Computed values

According to r2SCAN+rVV10, the (110) facet of InGa₃Sb₄ (No. 215) has a surface energy of 0.6 J/m².